DFT results

With r2SCAN+rVV10, we obtain for tetragonal MnSbO4 [I41md, #109] a mass density of 6.10 g cm⁻³ and an energy above the convex hull of competing phases of -21 meV/atom.
With HSE06, we obtain for orthorhombic Li2BiO2I [Amm2, #38] a calculated band gap Eg of 2.65 eV.
Calculations on tetragonal ReSiO4 [I41md, #109] with r²SCAN yield a largest altermagnetic band splitting of 0.81 eV, an average AM spin splitting of 0.140 eV and a stabilization energy of the best altermagnetic state over the best non-altermagnetic state of 32.6 meV per magnetic atom.
With r2SCAN+rVV10, we obtain for trigonal Gd2SnI2 [P-3m1, #164] a max. atomic moment of 7.10 μ_B, a volume magnetization μ0M of 0.00 T and a lowest energy among non-FM spin configurations, referenced to FM of -16 meV per magnetic atom.